{"formula": "RhRb2F8", "sg": "C2/m, #12", "xc": "DFT-r2SCAN", "saturation magnetic polarisation Js [T]": 0.053}
{"formula": "amorphous Sr0.7Sc0.3O1.15 on GaN", "xc": "r2SCAN with hybrid band edges", "remark": "a learned potential made the glass; this method missed its lab check", "hole barrier height [eV]": -0.008}
{"formula": "Bi3In5S12", "sg": "C2/m", "xc": "HSE06 with spin–orbit coupling", "undoped electrical conductivity over relaxation time along the third principal axis at 900 K [×10¹⁸ per Ω m s]": 9.2e-06}
{"formula": "theta-alumina", "case": "vacancy–vacancy defect pair (Va_O–Va_O)", "xc": "DFT-HSE06", "remark": "v_O–v_O(+3) is lower with its parts further apart", "metastable (+3/+2) thermodynamic transition level above the valence band edge [eV]": 2.02, "metastable (+3/+2) thermodynamic transition level below the conduction band edge [eV]": 4.55}